## Rh<sub>3</sub>In<sub>3</sub>Sn [R-3m, no. 166]
DFT-r2SCAN results
colour CIELAB (L*): 76
colour CIELAB (a*): -3
colour CIELAB (b*): 10
colour CIELAB (C*): 11

## Ba<sub>2</sub>AgO<sub>2</sub>F<sub>2</sub> [I4/mmm, no. 139]
DFT-r2SCAN results
colour CIELAB (L*): 36
colour CIELAB (a*): 24
colour CIELAB (b*): 17
colour CIELAB (C*): 29